Simulation summary

According to HSE06 on r2SCAN geometries, an O atom (bonded to 2 In and 1 Ga at 1.83 to 2.30 Å) in melt-quenched amorphous InGaZnO₄ (quench rate 270 K/ps) (non-defective cell, melt-quench realization 3) (remark: such values missed their lab check; a learned potential made the glass) has a ¹⁷O QCC (C_Q) of 5.46 MHz.